{"formula": "WNi₃Zn₂", "sg": "P4/mmm, #123", "xc": "rev-vdW-DF2", "near-Fermi-level density of states (DOS, window half-width ≈ 0.2 eV) [states/eV per atom]": 0.535}
{"formula": "SrNiSi", "sg": "P4/nmm", "case": "+0.5% biaxial strain in the (001) plane", "xc": "hybrid DFT (HSE06)", "near-Fermi-level density of states (DOS, window half-width ≈ 0.2 eV) [states/eV per atom]": 0.529, "ΔE vs. the undeformed cell [meV per atom]": 0.536, "average in-plane normal stress (+ tensile, − compressive) [GPa]": 0.344}
{"formula": "RhPdCuAl", "sg": "F4̄3m, #216", "case": "at a pressure of 6 GPa", "xc": "LDA (VWN)", "near-Fermi-level density of states (DOS, window half-width ≈ 0.2 eV) [states/eV per atom]": 0.272, "mean Fermi speed [10⁵ m/s]": 6.379}
{"formula": "LuO₂", "sg": "P1̄, #2", "case": "constrained to the YO₂ lattice", "xc": "DFT (PBEsol)", "near-Fermi-level density of states (DOS, window half-width ≈ 0.2 eV) [states/eV per atom]": 0.431}
{"formula": "In₂Al₂PSb₃", "sg": "R3m, #160", "xc": "LAK", "near-Fermi-level density of states (DOS, window half-width ≈ 0.2 eV) [states/eV per atom]": 0.028}
{"formula": "SrRhSn", "sg": "P4/nmm, #129", "case": "+3% [110] uniaxial strain", "xc": "DFT (r2SCAN)", "near-Fermi-level density of states (DOS, window half-width ≈ 0.2 eV) [states/eV per atom]": 0.823, "ΔE vs. the undeformed cell [meV per atom]": 3.178, "axial stress under uniaxial loading (tensile positive) [GPa]": 1.058}
{"formula": "TaNb₅In₂", "sg": "I4/mmm, #139", "xc": "mBEEF", "near-Fermi-level density of states (DOS, window half-width ≈ 0.2 eV) [states/eV per atom]": 0.573}
{"formula": "CaCuAl", "sg": "P4/nmm", "xc": "DFT (r2SCAN)", "near-Fermi-level density of states (DOS, window half-width ≈ 0.2 eV) [states/eV per atom]": 0.476, "free-carrier plasma energy averaged over all directions [eV]": 5.429, "ħω_p,ab [eV]": 6.324, "Drude plasma energy ħω_p along the c axis [eV]": 2.906, "direction-averaged ρλ [10⁻¹⁶ Ω m²]": 12.20, "in-plane ρλ product [10⁻¹⁶ Ω m²]": 9.163}
{"formula": "Ba₄MgAl", "sg": "P4/mmm, #123", "case": "constrained to the Ba₄MgIn lattice", "xc": "hybrid DFT (HSE06)", "near-Fermi-level density of states (DOS, window half-width ≈ 0.2 eV) [states/eV per atom]": 0.692}
{"formula": "Ca3AuSn2", "sg": "P4/mmm", "xc": "BEEF-vdW", "near-Fermi-level density of states (DOS, window half-width ≈ 0.2 eV) [states/eV per atom]": 0.484}
{"formula": "MnRh₂Al", "sg": "Fm3̄m, #225", "xc": "vdW-DF2", "near-Fermi-level density of states (DOS, window half-width ≈ 0.2 eV) [states/eV per atom]": 0.663, "mean Fermi speed [10⁵ m/s]": 2.133, "spin polarisation of the electronic states near the Fermi level [%]": 76.41, "maximum spin magnetic moment on a single atom [μB]": 3.415}
{"formula": "FePd₂Cu", "sg": "P4/mmm, #123", "xc": "r2SCAN+rVV10", "near-Fermi-level density of states (DOS, window half-width ≈ 0.2 eV) [states/eV per atom]": 0.567, "mean Fermi speed [10⁵ m/s]": 5.087, "spin polarisation of the electronic states near the Fermi level [%]": -56.12, "maximum spin magnetic moment on a single atom [μB]": 3.350}